Computed values

amorphous phase of In-Ga-Zn-O with 1:3:6 cation stoichiometry, metal atom (of those within 4 Å) whose 1s level changes most at an O vacancy (charge +2) by HSE06 ΔSCF on r2SCAN geometries (remark: not checked against measurements; a learned potential made the glass; without the cell's charged background, about 0.2 eV higher per unit of positive charge; some sites aren't minima in HSE06; some sites include a lasting rearrangement of the glass) → ΔE_B(Zn 2p) relative to the Zn average in the defect-free film (mean of 24 sites where the atom is Zn) 0.71 eV, lowest Zn 2p chemical shift from the mean zinc binding energy in the defect-free film (24 sites where the atom is zinc) -0.56 eV, highest zinc 2p binding-energy shift among the 24 sites occupied by zinc, with that element's mean in the defect-free film taken as zero 1.42 eV, Zn 2p ⟨ΔE_b⟩ over the 17 sites with bonds to 3 O (zero at the mean Zn binding energy of the film without defects) 0.89 eV, Zn 2p ⟨ΔE_b⟩ over the 7 sites with bonds to 4 O (zero at the mean Zn binding energy of the film without defects) 0.27 eV
rutile GeO2 in P42/mnm, vanadium at the Ge position, in its lowest form at each charge by DD-r2SCAN (remark: not checked against measurements) → (+/0) thermodynamic transition level above the valence band edge 1.06 eV, shift per unit pressure of the (+1/0) defect level measured from the valence band edge, E_T − E_V 2 meV/GPa, shift per unit pressure of the (+1/0) trap depth measured from the conduction band edge, E_C − E_T 50 meV/GPa
reaction Ni(CH2CHCH2)(Cp)* + O* → Ni(Cp)* + CH2CHCH2O* on Ni(111) by rev-vdW-DF2 (remark: this method puts whole depositions too far uphill) → reaction energy with each species adsorbed separately -0.84 eV
α-Al2O3, N at the O position, net spin 1 μB at charge +4 and 0 μB at charge +3 by HSE06 (remark: it has rearranged away from the named sites; the same atoms are lower as another defect; an unsure charge correction; such energies were too low in their lab check) → vertical emission energy for radiative electron capture at charge state +4 6.04 eV, vertical photoionisation energy for hole release from charge state +4 2.07 eV